LDA (VWN) predicts that Pd3Ag in C2/m has a DOS near EF (about ±0.4 eV) of 1.346 states/eV per atom.
PBEsol gives ZrS in P-62m (remark: without LO-TO splitting) a highest optical phonon frequency at Γ of 379 cm^-1.
HSE06 gives Cs5CuO2Te in P4/mmm a calculated electronic band gap of 1.91 eV.
PBEsol predicts that tantalum phosphide (TaP) in I4_1md (uniaxially strained by -3.6% along [001]) has an atomic volume of 15.2 Å3/atom.